Calculated properties

Q: What does r2SCAN+rVV10 give for the reaction C4H10O3P* + H2O → BuPO3H2 + OH* at a full inhibitor layer of butylphosphonic acid (bound by BuPO3H2 + OH* → PC4H10O3* + H2O; 5.6 per nm²) on Cu₂O(100) slab with 5.6 bridge-bonded OH per nm² (native Cu oxide model) (1.43 nm² cell)?
A: The Bader charge of the reacting H atom at the transition state is 0.66 e.

Task: estimate the optB88-vdW//rev-vdW-DF2 result for the reaction Ru(MeCp)2* + O* → Ru(cyclo[C(CH2)CHCHCHCH])(MeCp)* + OH* on Ru(0001) (remark: the same calculation in rev-vdW-DF2 missed its lab check).
Answer: activation energy Ea (reference: reactants adsorbed separately) 1.55 eV

Task: estimate the B2GP-PLYP-D3(BJ)//ωB97X-D3(BJ) result for the gas-phase ion-pair formation e⁻ + Mo(CO)3 → Mo(CO)2⁻ + CO⁺ + e⁻ (remark: not checked against measurements).
Answer: thermodynamic threshold (T = 0 K) 15.44 eV

Task: estimate the LAK ΔSCF on r2SCAN geometries result for an O atom (neighbours Ga at 1.95 Å (which has 5 O), Ga at 2.11 Å (4 O), In at 2.15 Å (5 O), In at 2.22 Å (5 O); 2.49 Å from the defect) at an O vacancy holding two H (charge 0; as two H on metals; the missing O was bonded to 3 In and 1 Ga; nearest metals Ga at 1.9 Å, In at 2.2 Å, In at 2.3 Å, In at 2.5 Å and In at 3.4 Å) in indium gallium oxide (amorphous, 2 In per 1 Ga) (remark: not checked against measurements; a learned potential made the glass).
Answer: O 1s BE shift vs. mean O BE of the defect-free film 0.12 eV

Task: estimate the B3LYP-D4/C-PCM result for the fourth intermediate in the aqueous cleavage of the Si-N bond of Si(NHSiH3)2F-NHSiH3 (a cluster model of silicon nitride) by HF with H3PO4 (3 further explicit waters, etchant at 1 mol/L, its parts already together, associative path; at this point: adduct).
Answer: d(Si–N) for the bond to the leaving group 1.929 Å, d(Si–O) of the new bond 1.716 Å and angle subtended at the central atom by the added group and the leaving group 93 deg

Q: What does DFT-PBEsol give for AlN (wurtzite), Sc content 33.3% of cation sites ((0001) film at -1% biaxial strain, one quasi-random Al32Sc16N48 cell, single domain) (remark: not checked against measurements)?
A: The piezoelectric coefficient e33 is 2.28 C/m2, the piezoelectric coefficient e31 is -0.78 C/m2, the piezoelectric coefficient e15 is -0.32 C/m2 and the e31,f is -2.22 C/m2.

Q: What does r2SCAN+rVV10 give for Cl-substituted m-HfO₂(1̄11), initially bare, with 5.3 O per nm² removed and 2 Cl added for each (1.31 nm² cell) (remark: a rebuilt layer, which a real surface needn't reach)?
A: The shift of the vacuum level from the unmodified surface, relative to the potential deep in the slab is 2.25 eV.

Task: estimate the transition-state theory on HSE06-D3(BJ)//r2SCAN+rVV10 result for the reaction NH3(g) → NH2* + H* (dissociative adsorption; NH2 goes to the Si atom and H to the Ge atom) at the two atoms of one dimer (bare Si and bare Ge) on otherwise H-covered Si(001)-2×1 (2.36 nm² cell) (remark: r2SCAN+rVV10 missed its lab check on barriers).
Answer: log₁₀ of the first-order rate constant for reaction from the adsorbed state, in s⁻¹, at 1000 °C 9.2

Q: What does harmonic transition-state theory on rev-vdW-DF2 give for the reaction Co(EtCp)2* → Co(cyclo[C(CHCH3)CHCHCHCH])(EtCp)* + H* on Al/Co-terminated CoAl(110) (remark: this method missed its lab check on barriers)?
A: The lg(k_fwd/s⁻¹) at 200 °C is 7.3, the lg(k_fwd/s⁻¹) at 300 °C is 8.3, the lg(k_fwd/s⁻¹) at 400 °C is 9.0, the log10(k_rev/s⁻¹) at 300 °C, per site at unit coverages is 0.5 and the log10 of the fraction of gas-phase collisions with the surface that lead to reaction at 300 °C is 0.0.

Q: What does r2SCAN+rVV10 give for a freestanding (001)-oriented rutile GeO₂ (P42/mnm) film 13 cation layers thick (bare) (remark: not checked against measurements)?
A: The effective coordination number (ECoN) of cation layer 7, counted from the surface (average of the two surfaces) is 6.0.

Task: estimate the transition-state theory on optB88-vdW//r2SCAN+rVV10 result for the reaction O-H* + Ta(NtBu)(NMe2)3 → O-Ta(NHtBu)(NMe2)3* (Ta(NtBu)(NMe2)3 = (tert-butylimido)tris(dimethylamido)tantalum) on SiOCH, modeled as methylated amorphous SiO₂ with 2.8 Si-CH₃ and 1.4 OH per nm² (1.45 nm² cell, gas at 10 Pa) (remark: r2SCAN+rVV10 missed its lab check on sticking probabilities; one patch of a glass that a learned potential made; the product can fall back, so it assumes a further step that takes 1 s; the slab may have a lower form; with estimated vibrations).
Answer: log10 of the net rate per site in s⁻¹ at 150 °C, ignoring competing reactions 4.1, log10 of the net rate per site in s⁻¹ at 250 °C, ignoring competing reactions 2.2, log10 of the net rate per site in s⁻¹ at 350 °C, ignoring competing reactions -1.1 and log10 of the net rate per site in s⁻¹ at 450 °C, ignoring competing reactions -3.4

Q: What does RPBE//rev-vdW-DF2 give for the reaction Rh(C2H5)(PF3)2* → Rh(C2H4)(PF3)2* + H* on Rh(111) (remark: this method puts whole depositions too far uphill)?
A: The surface reaction energy ΔE, each adsorbate in its own cell is 0.06 eV.

Task: estimate the r2SCAN ΔSCF result for the nearest metal to an H on metal at interstitial H (charge -1) in amorphous oxide with a metal composition of In:Ga:Zn = 2:2:1 (remark: not checked against measurements; a learned potential made the glass; without the cell's charged background, about 0.2 eV higher per unit of positive charge; some sites include a lasting rearrangement of the glass; most sites probably have a lower form).
Answer: Zn 2p binding energy minus its mean value in the defect-free film (minimum over 7 Zn sites) -0.35 eV and Zn 2p BE shift vs. the defect-free film's Zn mean (highest of 7 sites occupied by Zn) 0.72 eV

Task: estimate the r2SCAN+rVV10 result for N₂H₄ adsorbed on OH-terminated 4H-SiC(0001), with one OH on each top Si atom (coverage 1.02 per nm², intact) (remark: an idealized termination).
Answer: surface distortion energy 0.43 eV, E_def(adsorbate) 0.01 eV, adsorbate-surface interaction energy relative to the deformed fragments -1.05 eV, Ec^nl contribution to E_ads -0.17 eV, ΔZPE_ads 0.09 eV and maximum harmonic frequency of the adsorbate 3556 cm-1

Q: What does r2SCAN-D4//ωB97X-D3(BJ) give for the gas-phase dissociative ionization e⁻ + HfCp(OMe)2 → Hf(OMe)2 + Cp⁺ + 2 e⁻ (remark: not checked against measurements)?
A: The thermodynamic threshold (T = 0 K) is 12.71 eV.

Q: What does ωB97M-V//ωB97X-D3(BJ) give for the gas-phase dissociative ionization e⁻ + CrO2HEt → CrO2H⁺ (rearranged) + C2H5 + 2 e⁻ (remark: not checked against measurements; unsure, as CCSD(T) disagrees; the double hybrid and the other functionals disagree)?
A: The thermodynamic threshold (T = 0 K) is 9.25 eV.